Calculated properties

We ran r²SCAN on an O atom (bonded to 2 In and 2 Zn at 1.89 to 2.38 Å) in amorphous InGaZnO4 of low density (5.53 g/cm³) (defect-free, quenched sample 1) (remark: such values missed their lab check; a learned potential made the glass; the sign means little, as η is near 1) and found that its NQCC C_Q for ¹⁷O is -2.09 MHz and its η<sub>Q</sub> is 0.95. We ran r²SCAN on an extra Ir atom in amorphous TiB2 (relaxed from the largest voids, mean over sites) (remark: this method missed its lab check; a learned potential made the glass; the glass settled further at some sites; some hops end in hardly any well; single hops understate the barrier to diffusion) and found that its lowest barrier for a single hop is 2.02 eV and its solution energy at the saddle point of the lowest-barrier hop, relative to bulk Ir is 0.94 eV. We ran ωB97X-D3(BJ) on gaseous BCl2(O2CH)⁺ (doublet, cation of: dichloro(formato)borane) and found that its highest Hirshfeld spin population among the chlorine atoms is 0.42 and its Hirshfeld spin population on the formato ligand is 0.56. We ran LDA on the polar Pca2₁ phase of ZrO<sub>2</sub> with 6.25 cat.% Ba and compensating vacancies on 3.12% of O sites (film orientation (001), +2% biaxial strain, Zr<sub>30</sub>Ba<sub>2</sub>O<sub>62</sub> simulation cell, one quasi-random structure) (remark: not checked against measurements) and found that its tr(ε^S)/3 (static, relative) is 28.2, its ε<sub>⊥</sub> (static, normal to the film plane, fixed strain) is 30.3, its mean high-frequency relative permittivity is 5.41, its static dielectric constant for E ∥ a (long axis), clamped cell is 24.8, its low-frequency dielectric constant along [010], clamped cell is 29.3 and its low-frequency dielectric constant along [001], the polar axis, at constant strain is 30.3. When interstitial titanium (Ti<sub>i</sub>) in tetragonal HfO<sub>2</sub> is calculated with r²SCAN, the nearest-neighbour Ti–O distance, charge state +4 is 1.91 Å, the nearest-neighbour Ti–O distance, charge state +3 is 1.92 Å, the nearest-neighbour Ti–O distance, charge state +2 is 2.10 Å, the nearest-neighbour Ti–O distance, charge state +1 is 2.15 Å and the nearest-neighbour Ti–O distance, charge state 0 is 2.16 Å. We ran r²SCAN on interstitial As in 3C-SiC in F-43m (charge +1, 2 unpaired electrons) and found that its smallest eigenvalue of the on-site force-constant matrix of As is 20.8 eV/Å², its middle eigenvalue of the on-site force-constant matrix of As is 26.3 eV/Å² and its As self-force constant along the stiffest principal axis is 28.0 eV/Å². When the reaction Si-CH3 + NH3 → Si-NH2 + CH4 of one molecule with one Si-CH3 bond in carbon-doped oxide (SiCOH) with two CH3 for every three Si (amorphous Si<sub>27</sub>C<sub>18</sub>O<sub>45</sub>H<sub>54</sub> model) (molecule in place ahead of cleavage of one typical 1.84 Å bond, between the attacked Si center with 3 O and 1 C ligands and a leaving C connected to 3 H and 1 Si at 109, 110 and 113 degrees to that bond) is calculated with r²SCAN+rVV10 (remark: the glass is a bond-switching model), the net charge on the attacked Si by Bader partitioning is 3.15 e, the Bader charge on the leaving C atom is -0.83 e, the Bader charge on the N atom of the molecule is -1.18 e and the transferred-H Bader charge is 0.39 e. We ran RPBE//rev-vdW-DF2 on the reaction tmm* → CH2C(CH)CH2* + H* on Ru(10-11) (tmm: trimethylenemethane) (remark: not checked against measurements) and found that its Δ<sub>r</sub>E for separately adsorbed species is -0.05 eV. When a surface O atom (bonded to H and Si, and to Ti of the adsorbate; donating an H bond to O; level with the adsorbate-free surface's top heavy atom) beside intact adsorbed TiBr4 on α-cristobalite SiO<sub>2</sub>(101) with 4.9 Q³ silanols/nm² (coverage 0.61 × 10¹⁴ cm⁻²) is calculated with r²SCAN ΔSCF on r²SCAN+rVV10 geometries (remark: its lab check passed, but had no case like this), the E<sub>B</sub>(O 1s) (adsorbate-free surface E<sub>vac</sub> = 0, calibrated to one experimental line) is 538.91 eV, the O 1s relative binding energy (substrate line set to zero) is 0.94 eV, the initial-state contribution to the O 1s core-level shift relative to the substrate peak is 1.05 eV and the final-state term of ΔE<sub>B</sub>(O 1s) relative to the substrate peak is -0.11 eV. When the rhodium self-interstitial (Rh<sub>i</sub>) in Rh<sub>2</sub>Si in Pnma (non-split, open-site interstitial, lowest E<sub>f</sub> of those found) is calculated with r²SCAN + dilute-defect thermodynamics (remark: not checked against measurements), the Arrhenius formation energy at 300 °C at exact stoichiometry is 4.14 eV, the effective defect formation energy E<sub>f</sub>,eff from the local Arrhenius slope of concentration at 300 °C, off-stoichiometric with 0.2 at.% excess Rh is 3.66 eV and the effective defect formation energy E<sub>f</sub>,eff from the local Arrhenius slope of concentration at 300 °C, off-stoichiometric with 0.2 at.% excess Si is 5.05 eV. When the reaction O-H* + WF6 → O-WF5* + HF on amorphous Al<sub>2</sub>O<sub>3</sub> film surface with an areal OH density of 7.2/nm² (1.11 nm² supercell, gas pressure 10 Pa) is calculated with transition-state theory on optB88-vdW//r²SCAN+rVV10 (remark: r2SCAN+rVV10 missed its lab check on sticking probabilities; a higher saddle may lie on the way; includes a surface proton's move; one patch of a glass that a learned potential made; other bonds change too; the slab has a lower form), the Arrhenius parameter E<sub>a</sub> for the rate constant from the adsorbed state at 250 °C is 0.98 eV and the base-10 logarithm of the unimolecular rate constant from the adsorbed state in s⁻¹ at 250 °C is 4.4. We ran rev-vdW-DF2 on substitutional N at the Ti site 0.8 Å below the Si/Ti-terminated TiSi(210) surface (axes b < c < a, N relaxes off the site) and found that its height of N relative to the top atomic plane of the clean surface is -1.91 Å, its off-site displacement of N is 1.76 Å, its shortest N–Si distance is 1.83 Å, its shortest N–Ti distance is 1.96 Å, its q<sub>Bader</sub>(N) is -1.68 e and its maximum host-atom displacement Δr<sub>max</sub> is 0.37 Å.